Calculated properties

DFT (r2SCAN) run on TiMo (space group #74) finished: calculated band gap = 0.0 eV
hybrid DFT (HSE06) run on ScInWO6 (space group P-31c) finished: calculated band gap = 4.0 eV